When Ag2TeO3 [P21/c] is calculated with HSEsol, the net magnetic moment μ is 0.00 μB/atom.
When Mn₁₂P₂₃S [P1, #1] is calculated with r2SCAN, the enthalpy of formation is -0.40 eV atom⁻¹.
We ran r2SCAN on Pd₂Y₂O₅ [P4₂/m, #84] and found that its G is 50 GPa and its E-modulus is 135 GPa.
We ran r2SCAN on the (102) surface of PdSn2 [I41/acd] and found that its surface energy σ is 0.60 J/m2.
When MnGe₂O₆ [P4₂/mnm, #136] is calculated with r²SCAN+U+rVV10, the net magnetic moment μ is 0.33 μB/atom.
When the (001) face of CdLu₂Se₄ [Pnma, #62] is calculated with r²SCAN+rVV10 (remark: perhaps lowered by a distortion), the surface energy σ is 0.77 J/m2.
When sulphur trioxide [I-42d, #122] is calculated with r2SCAN, the enthalpy of formation is -1.11 eV atom⁻¹. Experiment gives SO3 (α) a formation enthalpy of -454.5 kJ/mol (298 K).
We ran r²SCAN+rVV10 on Ba₃GeI₂ [C2/m, #12] and found that its G is 13 GPa and its E-modulus is 32 GPa.